| Compound | Symmetry | Case | Theory | Result |
|---|---|---|---|---|
| (101) YAuBi2 surface | No. 129 | 8.3 Å slab | HSEsol | mean density of states in a window of roughly ±0.2 eV centred on E_F 0.366 states/eV per atom |
| Mg6AuZn | I4/mmm | (100) surface, 11.4 Å film | r2SCAN | mean density of states in a window of roughly ±0.2 eV centred on E_F 0.389 states/eV per atom |
| Pd2Au | C2/c | - | PBEsol | mean density of states in a window of roughly ±0.2 eV centred on E_F 1.733 states/eV per atom |
| (11-20) LaPt4CuGa2 surface | No. 166 | 10.6 Å slab | rev-vdW-DF2 | mean density of states in a window of roughly ±0.2 eV centred on E_F 0.429 states/eV per atom |
| PtAu5Ag4 | P4/mmm | - | N12 | mean density of states in a window of roughly ±0.2 eV centred on E_F 0.299 states/eV per atom |
| HfTaSnSe6 | No. 8 | sheet, 2-layer stack | HSE06+D3(BJ) | mean density of states in a window of roughly ±0.2 eV centred on E_F 0.188 states/eV per atom |
| ZnVO3 | Pnma | (100) surface, 10.2 Å film | r2SCAN+D3(BJ) | mean density of states in a window of roughly ±0.2 eV centred on E_F 0.164 states/eV per atom; spin polarization near E_F 100 %; largest single-site spin moment (m_max) 1.155 μB |
| MnCuGa | No. 187 | - | AM05 | mean density of states in a window of roughly ±0.2 eV centred on E_F 0.508 states/eV per atom; avg. Fermi velocity v_F 4.390 10⁵ m/s; spin polarization near E_F -25.46 %; largest single-site spin moment (m_max) 2.846 μB |